Ga3AlS4F4 [P3m1] by HSE06+D3 -> highest zone-centre vibration of the computed cell 829.9 cm⁻¹, energy of mixing from GaSF and AlSF in the P3m1 structure 0.540 meV/atom
ScHfNi2 [Cmmm] by PET-OMat-S (machine-learned potential) -> highest zone-centre vibration of the computed cell 230.8 cm⁻¹
Ga4TeSeS2 [Cm] by HSE06+D3 -> highest zone-centre vibration of the computed cell 343.3 cm⁻¹, energy of mixing from Ga2SeS and Ga2TeS in the C2/m structure 8.267 meV/atom
A15 iron by SevenNet-l3i5 (machine-learned potential) -> highest zone-centre vibration of the computed cell 213.1 cm⁻¹
Sc2SeSCl2 [Pmm2] by r2SCAN+D3(BJ) -> highest zone-centre vibration of the computed cell 337.4 cm⁻¹, energy of mixing from ScSCl and ScSeCl in the Pmmn structure 9.632 meV/atom
Hg4Mg2Se3S3 [P1] by DFT-HSE06 -> highest zone-centre vibration of the computed cell 345.2 cm⁻¹, energy of mixing from MgHg2S3 and MgHg2Se3 in the Cmc21 structure -5.602 meV/atom
Sr2TiSnO6 [I4/m] by MACE-MPA-0 (machine-learned potential) -> highest zone-centre vibration of the computed cell 742.8 cm⁻¹
NbLuS4 [I4_1/a] by DFT-PBEsol -> highest zone-centre vibration of the computed cell 410.9 cm⁻¹